Computed values

cobalt (P6_3/mmc) by RPBE -> cohesive energy (E_coh) 4.35 eV/atom [observed: Co (hcp, P63/mmc): cohesive energy 4.39 eV per atom]
platinum (Fm-3m) by RPBE -> cohesive energy (E_coh) 4.83 eV/atom [observed: cohesive energy 564 kJ/mol, or 5.85 eV per atom (fcc)]
niobium (Im-3m) by RPBE -> cohesive energy (E_coh) 6.39 eV/atom [observed: cohesive energy 7.57 eV per atom]
Re (P63/mmc) by DFT (PBEsol) -> cohesive energy (E_coh) 8.79 eV/atom [observed: Re (hexagonal close-packed, P63/mmc): cohesive energy 791 kJ/mol (enthalpy of sublimation)]
tungsten (Im-3m) by rev-vdW-DF2 -> cohesive energy (E_coh) 8.73 eV/atom [observed: cohesive energy 8.803 eV per atom (enthalpy of atomisation)]
Cu (Fm-3m) by DFT (PBEsol) -> cohesive energy (E_coh) 4.08 eV/atom [observed: cohesive energy 3.5 eV per atom (approximate value)]
silver (Fm-3m) by RPBE -> cohesive energy (E_coh) 2.02 eV/atom [observed: cohesive energy 2.95 eV per atom (0 K)]